Calculated properties

Pt4Cu3 (I4/mmm), on the lattice of Au4Cu3 by LDA → calculated band gap E_g 0.00 eV
W3VSe8 (P-6m2), -1.6% biaxial strain in the (10-10) plane by rev-vdW-DF2 → volume 20.0 Å3/atom
Y4AuAsSe2 (P2/m) by HSE06 → calculated band gap E_g 0.00 eV
PbSnMg2Se4 (R3m) by PET-OMat-S (machine-learned potential) → second-order elastic constant C44 35.88 GPa, isotropic Poisson ratio (VRH) 0.271, longitudinal sound velocity v_l (polycrystalline) 3.939 km s⁻¹, S-wave velocity of the polycrystalline material 2.209 km s⁻¹, Debye characteristic temperature from elastic data 250.8 K
CdHg3S2TeSe (Imm2), Imm2 order with 100% unlike pairs by PET-OMAD-S (machine-learned potential) → volume 28.2 Å3/atom
PbSiN2 (I-42d) by PBEsol+D3(BJ) → calculated band gap E_g 0.56 eV
Al3AuO6 (P-1), at 2 GPa by r2SCAN → volume 9.9 Å3/atom
LaPtGaSi (Cmcm) by PBEsol (remark: without LO-TO splitting) → highest phonon wavenumber at q = 0 (without LO–TO splitting) 337 cm-1
WC2 (R-3m), on the lattice of WB2 by r²SCAN+SOC → DOS within ~0.2 eV of E_F 0.328 states/eV per atom, average Fermi velocity 7.422 10⁵ m/s
WTa2S4Se2 (P-6m2), -4.5% biaxial strain in the (0001) plane, other dimensions held by r²SCAN+D3(BJ) → average nearest-neighbor distance ⟨d_NN⟩ 2.455 angstrom, shortest bond length from Ta to its first coordination sphere 2.428 angstrom, longest Ta–neighbour distance in the first coordination sphere 2.432 angstrom
CoNiPd2 (P-6m2) by TM → DOS within ~0.2 eV of E_F 1.263 states/eV per atom, spin polarisation in the vicinity of the Fermi level -76.37 %, maximum site-projected spin moment 1.999 μB
Mg4PdRh (Cmmm) by PBEsol → volume 17.3 Å3/atom
YScIn2N4 (I-4m2), on the lattice of YScGa2N4 by PBEsol → calculated band gap E_g 1.29 eV
TiPdSi (Pnma) by PBEsol → calculated band gap E_g 0.00 eV
Cd2SeTe (P3m1), +1.5% shear strain between [0001] and [11-20] by RS-DDH → calculated E_g (direct) 1.083 eV
C12H12I4CuN2 (P-1) by optB88-vdW (remark: doubtful: it includes the strain energy of another functional's geometry) → ΔH_f -0.15 eV per atom
C8H28F6N2O4V2 (P-1) by PET-OMat-S+D3(BJ) (machine-learned potential) → volume 8.7 Å3/atom
Y2Hf2Ni3 (R-3m), on the lattice of Y2Hf2Ir3 by TM → calculated band gap E_g 0.00 eV
Cr2Br7Cl (Cm), on the lattice of Mo2Br7Cl by HSE06 → calculated band gap E_g 1.25 eV
Li2SiO3 (Cmc21), +3.6% uniaxial strain along [010], other dimensions held by LDA → E(ε) − E(0) 5.231 meV atom⁻¹, uniaxial stress (+ tensile, − compressive) 4.780 GPa
Lu2S2Te (P-3m1) by PBEsol+U+SOC → calculated E_g (direct) 1.861 eV
MgHg2Hf3Ti3Ag3 (Cmm2) by optB86b-vdW → DOS within ~0.4 eV of E_F 0.662 states/eV per atom
TiTa4Mo (F-43m) by HSE06 → min. optical phonon freq. at Γ (imag. as negative) -58.18 cm-1
InAlAs2 (P3m1) by TASK → calculated E_g (direct) 1.808 eV
LiInGe (F-43m), on the lattice of LiInSn by optB88-vdW → DOS within ~0.2 eV of E_F 0.146 states/eV per atom, G_Hill 17.83 GPa, E_VRH 37.81 GPa, second-order elastic constant C11 39.36 GPa, second-order elastic constant C12 1.81 GPa, second-order elastic constant C44 17.22 GPa
Sc2NiInO6 (R3) by r²SCAN+rVV10 (remark: doubtful: it includes the strain energy of another functional's geometry) → ΔH_f -2.63 eV per atom
NbWAl10 (P312) by HSE06 (remark: without LO-TO splitting) → highest phonon wavenumber at q = 0 (without LO–TO splitting) 400 cm-1
W2CrTe4Se2 (P3m1), no spin by r²SCAN+rVV10 → DOS within ~0.4 eV of E_F 0.369 states/eV per atom
ScHf3C2Se2 (P3m1) by MACE-MPA-0 (machine-learned potential) (remark: without LO-TO splitting) → highest phonon wavenumber at q = 0 (without LO–TO splitting) 436 cm-1
Mn2Ga3 (P-3m1), -1.2% biaxial strain in the (0001) plane by LDA → volume 13.6 Å3/atom
D03 Fe3Al, -0.75% uniaxial strain along [110] by LDA → DOS within ~0.2 eV of E_F 1.220 states/eV per atom, average Fermi velocity 1.797 10⁵ m/s, spin polarisation in the vicinity of the Fermi level 13.03 %, maximum site-projected spin moment 2.172 μB, magneto-crystalline anisotropy energy per atom (positive values indicate an easy axis) -0.005 meV atom⁻¹, MCA energy density (+ easy axis, − easy plane) -0.079 MJ/m³ [expt.: unstrained Fe3Al (Fe3Al-type ordered, Fm-3m): magnetic anisotropy constant = -0.019 MJ/m³ (80 K, K1, annealed, ordered); unstrained Fe3Al (ordered bcc, Fm-3m): ordered moment = 2.14 μB (for Fe, Fe site with eight Fe neighbours)]
Ga4Al2N5P (Cm) by mTASK → strong-absorption onset (α = 10 μm⁻¹) 4.257 eV, reflectance R at λ = 589 nm 16.18 %, index of refraction at 589 nm 2.345, extinction coefficient at 589 nm 0.003, index of refraction at 193 nm 2.821, extinction coefficient at 193 nm 0.990